Q: What does DFT-HSE06 give for Pb3CdSe3Te in R3m?
A: The calculated bandgap is 1.53 eV.